Task: estimate the DFT (LDA) result for the (010) surface plane of bismuth triselenide (Bi<sub>2</sub>Se<sub>3</sub>) in Pnma, orthorhombic (6.2 Å slab).
Answer: electron affinity χ 3.88 eV